First-principles data

Crystal; Space group; Method; Result
SnCa2GeTe4; P2/m; B3LYP; "calculated E_g^dir 2.071 eV; shear modulus (VRH average) 24.92 GPa; Hill-averaged Young's modulus 61.33 GPa; ν_VRH 0.231; longitudinal acoustic velocity (polycrystalline average) 3.813 km/s; polycrystalline shear wave velocity 2.256 km/s"
Au5Mn; P-62m; DFT-PBEsol; formation enthalpy -0.01 eV per atom